1. zinc blende GaP, defect pair of a missing phosphorus atom and cadmium at the gallium position (VP–CdGa), charge 0, atom: P with 3 Ga at 2.33 to 2.36 Å and 1 Cd at 2.65 Å, 2.6 Å from the defect: DFT (r2SCAN) Bader charge of P (ground state) -0.79 e, change in the Bader charge of P (from the perfect crystal) 0.01 e
2. tetragonal TiAl₃ (I4/mmm), Pᵢ diffusion, on the way P takes a site of Al and pushes that atom out, at the highest saddle for diffusion in three dimensions, P next to 5 Al and 2 Ti, host Al displaced off the lattice sites: DFT (r2SCAN) Bader charge of P -2.49 e, Bader volume of P 23.1 Å³
3. amorphous Al₂O₃ with 7.2 OH groups/nm², P atom (bonded to 3 O and C) of intact adsorbed BuPO3H2, coverage 0.45 per nm²: r²SCAN on r²SCAN+rVV10 geometries (remark: one small patch, and a learned potential made the glass; the surface is metastable, as it has a lower form) Bader charge of P (ground state) 3.50 e, Bader charge of P (with the core hole, counting its charge) 2.81 e, adsorbate's gain of Bader electrons with the core hole (which overstates the charge transfer) 0.14
4. bare (110)-oriented tungsten surface, P atom (bonded to 4 W of the surface) of reacted PCl3 (split into P (on W) and 3 × Cl (on W)), coverage 0.88 per nm²: r²SCAN on r²SCAN+rVV10 geometries (remark: other products may be lower) Bader charge of P (ground state) -0.81 e, Bader charge of P (with the core hole, counting its charge) -0.90 e, adsorbate's gain of Bader electrons with the core hole (which overstates the charge transfer) 1.09
5. HfSiO4 (I41/amd), P on Si's site next to interstitial H, charge 0, atom: P with 1 H at 1.39 Å and 4 O at 1.61 to 1.67 Å, part of the defect: DFT (r2SCAN) Bader charge of P (ground state) 3.56 e
6. zinc blende InP (F4̄3m), defect pair of interstitial hydrogen and magnesium at the indium position (Hᵢ–Mg_In), charge 0: DFT (r2SCAN) Bader charge of P (one atom 2.4 Å from the defect's centre) -0.08 e, Bader charge of P (mean over 3 atoms 2.8 Å from the defect's centre) -1.10 e, Bader charge of In (mean over 3 atoms 3.9 Å from the defect's centre) 0.82 e, Bader charge of In (mean over 4 atoms 4.2 Å from the defect's centre) 0.83 e, Bader charge of In (mean over 3 atoms 4.6 Å from the defect's centre) 0.81 e